Compound & Symmetry & System & Theory & Result \\
\hline
rhombohedral TlInBi2S4 & R-3m, No. 166 & superlattice period 2 + 2 & r2SCAN & calculated density 6.713 g/cm3; average nearest-neighbor distance 2.926 Å; cell length a 4.118 Å; cell length c 87.45 Å; avg. distance from Tl to its 6 NNs 3.205 Å; avg. distance from In to its 6 NNs 3.095 Å \\
cubic Sr2AuAs & Fm-3m, No. 225 & - & r2SCAN & E_f -1.12 eV atom⁻¹ \\